formula  symmetry  method  atomic volume [Å³/atom]
InTiS2  C2/m  DFT-r2SCAN  20.8
BaCo2Si2  I4/mmm  DFT-r2SCAN  18.7
Na3La2YSe6  C2/m  r2SCAN+rVV10  27.1
CaCu4ZnGa2  R-3m  DFT-r2SCAN  15.8
MgCo2Mn2O8  Imm2  r2SCAN+U  10.2
Nd2HoIn3Te6  C2/m  r2SCAN+rVV10  34.2
Rb3Mn2H9  R-3c  DFT-r2SCAN  16.1
Ca(SeH)I  P6_3mc  r2SCAN+rVV10  29.1
Ti5MnPt6  Immm  DFT-r2SCAN  15.2
Ti4Cu3Ga2  C2/m  DFT-r2SCAN  14.5
Mn(SO4)2  R3  r2SCAN+U  12.1
Na4Y3USe8  R-3m  r2SCAN+rVV10  25.6
Rh3S4  Fd-3m  DFT-r2SCAN  16.9
Pt2Te2Se  R-3m  r2SCAN+rVV10  22.8
ScPtZn4  P6/mmm  DFT-r2SCAN  15.2
Y2Rh5Zn2In  P4/mbm  DFT-r2SCAN  16.8
Sr2AlTiS5  Cmc2_1  DFT-r2SCAN  22.3
Ti2VO5  Cmcm  r2SCAN+U  11.6
La3Mg9Ag2  Immm  DFT-r2SCAN  25.6
ordered In0.25Ga0.5Al0.25  P4/mmm  DFT-r2SCAN  19.5
ordered Ca3Sb1.5As0.5  P2_1/c  r2SCAN+rVV10  33.3
Pd3Ga2  I4/mmm  DFT-r2SCAN  14.6
Ba2SrPd  Immm  r2SCAN+rVV10  47.4
Rb2K3InPb8  R-3m  DFT-r2SCAN  39.1